* stishovite (silicon dioxide) (P4_2/mnm), uniaxial [110] strain of +3%: PBEsol total (electronic + ionic) dielectric constant 12.4 [expt.: unstrained SiO2 (phase not stated): static permittivity 3.9]
* Sr2HfSnO6 (C2/m), at 4 GPa: PBEsol total (electronic + ionic) dielectric constant 20.3
* rhombohedral Zn2SSe (R3m): PBEsol total (electronic + ionic) dielectric constant 9.7
* 8H-zinc(II) sulfide, -4.5% isotropic strain within the (0001) plane: PBEsol total (electronic + ionic) dielectric constant 8.5 [expt.: unstrained ZnS (phase not stated): static permittivity 8.32]
* wurtzite aluminium phosphide: PBEsol+D3(BJ) total (electronic + ionic) dielectric constant 10.5 [expt.: AlP (F-43m): static permittivity 9.8 (300 K)]
* LaLuO3 (P21/m): PBEsol total (electronic + ionic) dielectric constant 20.4 [expt.: LaLuO3 (perovskite, Pnma): static permittivity 22 (single crystal)]
* spinel magnesium orthogermanate: PBEsol total (electronic + ionic) dielectric constant 8.4
* Zn4S3Se (P3m1): r2SCAN+D4 total (electronic + ionic) dielectric constant 8.6
* Mg3ZnO4 (Pmmm), -3% uniaxial strain along [100]: PBEsol total (electronic + ionic) dielectric constant 12.3
* trigonal PdK2C2 (P-3m1), -0.75% isotropic strain within the (10-10) plane: PBEsol total (electronic + ionic) dielectric constant 11.6
* 2H-zinc(II) selenide: PBEsol (remark: doubtful) total (electronic + ionic) dielectric constant 10.0 [expt.: ZnSe (zincblende, F-43m): static permittivity 9.2]
* trigonal Al3P2As (P3m1), at the lattice parameters of Ga3P2As: r2SCAN total (electronic + ionic) dielectric constant 9.7